Calculated properties

When a defect pair of a substitutional Al impurity at the Hf site and a substitutional Ta impurity at the Hf site in ferroelectric orthorhombic hafnium oxide (ground-state structure at each charge state q) is calculated with r2SCAN meta-GGA (remark: the supercell may bias an open shell's anisotropy; not checked against measurements), the slope of the formation energy with tensile biaxial strain in the (001) plane (charge -1, Fermi level at the valence band top) is 61 meV/% and the slope of the formation energy with tensile strain under uniaxial stress along [100] (charge -1, Fermi level at the valence band top) is 10 meV/%. We ran r2SCAN meta-GGA on a substitutional vanadium impurity at the Y site in cubic yttrium oxide (ground-state structure at each charge state q) (remark: the supercell may bias an open shell's anisotropy; not checked against measurements) and found that its slope of the formation energy with tensile biaxial strain in the (001) plane (charge -1, Fermi level at the valence band top) is 50 meV/%, its slope of the formation energy with tensile strain under uniaxial stress along [110] (charge -1, Fermi level at the valence band top, minimum over orientations) is 8 meV/% and its slope of the formation energy with tensile strain under uniaxial stress along [110] (charge -1, Fermi level at the valence band top, maximum over orientations) is 32 meV/%.